r²SCAN gives an O atom (bonded to 2 In and 1 Ga; 3.09 Å from the defect) at an O vacancy holding one H (charge -1; as H on metal; the missing O was bonded to 1 In, 1 Ga and 1 Zn; nearest metals In at 1.6 Å, Ga at 1.7 Å, Zn at 2.5 Å, Zn at 2.7 Å and Ga at 3.7 Å) in amorphous InGaZnO4 (remark: such values missed their lab check; a learned potential made the glass; metals trap two of the electrons, and in HSE06 such forms are almost never as stable as charge +1) an electric quadrupole coupling constant C_Q of the O-17 nucleus of 4.84 MHz and an asymmetry parameter η of the electric field gradient tensor of 0.33.